First-principles data

Q: What does r2SCAN meta-GGA give for Ru (space group Fm-3m) (under a constant hydrostatic pressure of 8 GPa, in tension along [111], other stresses relaxed, stress and strain counted from the hydrostatic state) (remark: past the first instability in r2SCAN)?
A: The length of the most stretched Ru–Ru bond at 20% tensile strain is 2.999 Å, the length of the most stretched Ru–Ru bond at 22.5% tensile strain is 3.044 Å and the length of the most stretched Ru–Ru bond at 25% tensile strain is 3.089 Å.